Simulation summary

formula & symmetry & case & theory & surface energy [J/m²] \\
\hline
CrO$_2$ (201) surface & #62 & - & DFT-r2SCAN & 0.97 \\
Ca$_3$HgTi$_8$F$_{40}$ (011) surface & #8 & - & DFT-r2SCAN & 0.25 \\
alacranite (As$_8$S$_9$) & #13 & (10-1) surface & r2SCAN+rVV10 & 0.18 \\
Fe$_8$Al (411) surface & #139 & - & DFT-r2SCAN & 2.48 \\
Ir2ZnSi & P4/mmm & (103) surface & DFT-r2SCAN & 1.63 \\
ScPd$_3$Sn (100) surface & #63 & - & DFT-r2SCAN & 1.17 \\
orthorhombic LaTiO3 & Pnma & (101) surface & r2SCAN+rVV10 & 1.57 \\
Hg$_4$BeSe$_5$ (110) surface & #82 & - & DFT-r2SCAN & 0.30 \\
TbMgNi & Cmcm & (010) surface, no spin & DFT-r2SCAN & 0.83 \\
MnFe4Ga & P-1 & (011) surface & DFT-r2SCAN & 2.17 \\
CaCr$_4$C$_4$ (130) surface & #87 & - & DFT-r2SCAN & 1.65 \\
Mg$_4$Ag$_5$In (111) surface & #123 & - & DFT-r2SCAN & 0.88 \\
MgZr$_8$ (221) surface & #63 & - & DFT-r2SCAN & 1.69 \\
NaB6 & Pm-3m & (211) surface & DFT-PBEsol & 1.72 \\
CuCd$_2$InS$_4$ (110) surface & #121 & - & r2SCAN+rVV10 & 0.62 \\
A15 Nb$_3$Ir (111) surface & - & - & DFT-r2SCAN & 2.86 \\